1. O$_{11}$Pr$_2$Te$_4$ in C2/c, no. 15, geometry optimized with r2SCAN: LC-ωPBE (remark: 4f levels left out) calculated minimum vertical gap between the valence and conduction bands 10.00 eV
2. hexagonal CdS: RPBE (remark: the highest of several in any direction) ω$_{LO}$(q → 0) 270 cm-1 [measured: zone-centre LO phonon = 37.7 meV (wurtzite, 4 K)]